Computed values

At the PBEsol with a finer k-mesh on r²SCAN+rVV10 geometries level, a shorted capacitor of wurtzite Al0.67Sc0.33N (0001) on Mo(110) and under Ti-ended TiN(111) (8 cation planes thick, ordered alloy with zigzag chains of the rarer cation, bcc Mo and rock-salt TiN strained to fit the film, abrupt single-domain model) (remark: not checked against measurements; the top electrode is strained by up to 5.6%) shows a net energy change on reversing the polarization from down to up of 0.88 J m-2.
According to DFT (r2SCAN), an O atom (bonded to 2 Ga and 1 Zn; 4.00 Å from the defect) at an O vacancy (charge +2; the missing O was bonded to 2 In, 1 Ga and 1 Zn; nearest metals Zn at 2.2 Å, Ga at 2.3 Å, In at 2.5 Å, In at 2.5 Å and Ga at 3.2 Å) in amorphous In-Ga-Zn oxide (In:Ga:Zn = 4:1:1) (remark: not checked against measurements; a learned potential made the glass; includes a lasting rearrangement of the glass; without the cell's charged background, about 0.2 eV higher per unit of positive charge; with the core hole its sign may differ) has an O 1s XPS binding energy shift (initial-state approximation) referenced to the mean of all O sites in the defect-free film of 0.29 eV and an initial-state O 1s core-level shift (CLS) from the same atom's binding energy in the pristine structure of -0.05 eV.